{"formula": "trigonal YOF", "case": "point defect Si_F", "xc": "r2SCAN", "remark": "this charge state isn't settled", "shortest Si–Y separation, defect charge -4 [Å]": 2.49, "displacement of Si from the lattice site in charge state -4 [Å]": 0.85}